{"compound": "Si-I", "system": "Zn–Cr defect pair (Zn_Si–Cr_i), charge -1, spin 5/2, about C3v symmetry, nucleus: Si with 4 Si at 2.36 Å, 4.53 Å from the atom with the most spin, mean of 3 alike", "method": "HSE06", "remark": "the isotropic part lacks core polarization", "A_iso(²⁹Si) [MHz]": -3.42, "b(²⁹Si) (A∥ = a + 2b) [MHz]": -0.18}
{"compound": "4H-CSi", "space_group": "P6_3mc", "system": "interstitial Ta (Ta_i), 4H polytype, charge +2, spin 1/2, about Cs symmetry, nucleus: Si with 4 C at 1.84 to 2.01 Å and 1 Ta at 2.51 Å, 2.51 Å from the atom with the most spin, mean of 2 alike", "method": "HSE06", "remark": "the isotropic part lacks core polarization", "A_iso(²⁹Si) [MHz]": 16.0, "b(²⁹Si) (A∥ = a + 2b) [MHz]": -1.39}